Calculated properties

We ran r²SCAN on cubic Cu1 Sc1 Y1 Zn1 (space group F4̄3m, no. 216) and found that its permittivity at 633 nm (ε1) is -3.3 and its permittivity at 633 nm (ε2) is 11.

We ran r²SCAN on orthorhombic C1 Hf3 Si1 (space group Cmcm, no. 63) and found that its permittivity at 633 nm (ε1) is 4.6 and its permittivity at 633 nm (ε2) is 14.